Simulation summary

We ran HSE06 on BaHfF6 [Cmme] and found that its theoretical smallest direct gap is 9.58 eV, its theoretical fundamental gap including spin–orbit effects is 9.44 eV and its theoretical direct gap E_g,dir with spin-orbit coupling included is 9.51 eV. When Mo3Se4S2 [No. 156] is calculated with HSE06, the theoretical smallest direct gap is 0.96 eV and the theoretical fundamental gap including spin–orbit effects is 0.84 eV. When Na2PtO2 [No. 71] is calculated with GW (G0W0 from r2SCAN), the theoretical smallest direct gap is 3.90 eV, the spectral weight of the quasiparticle peak at the VBM is 0.75, the quasi-particle pole strength at the conduction band bottom is 0.81, the theoretical fundamental gap including spin–orbit effects is 3.60 eV and the theoretical direct gap E_g,dir with spin-orbit coupling included is 3.79 eV. We ran r2SCAN+rVV10 on C22H16N2O2 [No. 2] and found that its theoretical smallest direct gap is 1.45 eV. We ran r²SCAN on KBaOsO4 [I4mm] and found that its theoretical smallest direct gap is 0.92 eV and its theoretical fundamental gap including spin–orbit effects is 0.74 eV. When K2NiCl3F [No. 71] is calculated with HSE06, the theoretical smallest direct gap is 4.87 eV. When C5H8ClN5O6 [P-1] is calculated with HSE06, the theoretical smallest direct gap is 3.65 eV and the theoretical fundamental gap including spin–orbit effects is 3.65 eV. When LuNbN2 [No. 194] is calculated with HSE06, the theoretical smallest direct gap is 0.74 eV, the theoretical fundamental gap including spin–orbit effects is 0.63 eV and the theoretical direct gap E_g,dir with spin-orbit coupling included is 0.63 eV.